Computed values

Compound; Symmetry; System; Functional; Calculated band gap [eV]
YSc2InN4; P4/mmm; -; LDA (VWN); 0.1
Fr2Cs3RbH6; Cm, #8; -; HSE06; 3.1
BeMg2Zn2Te5; R3m, #160; -; r2SCAN; 2.2
Cr2In; I4/mmm, #139; -; SCAN; 0.0
W2GaSi3; P4mm, #99; -; HSE03; 0.0
Ti6HfNb2In3; Cmmm; +2.4% biaxial strain in the (001) plane; HSE06; 0.0
TaPt2Cu; I4/mmm, #139; -; TM; 0.0
ordered MgSe0.2Te0.8; I-4m2, #119; on the lattice of Mg5STe4; PBEsol; 2.3
KLi2F3; I4/mmm, #139; on the lattice of RbLi2F3; evGW@r2SCAN; 12.4
InGa2N3; P3m1; -; HSE06; 1.6
KCaP; P-62m; -; SCAN; 0.9
Cd2HgSeTe2; Cm; -; HSE12s; 0.9